First-principles data

Y2Cu3Si (yttrium copper silicide) (Fmmm) by r²SCAN => minimum Cu–Si interatomic distance 2.35 Å, minimum Y–Cu interatomic distance 3.00 Å
MgAl2Se4 (I-4) by r2SCAN+rVV10 => minimum Al–Se interatomic distance 2.39 Å, minimum Mg–Se interatomic distance 2.57 Å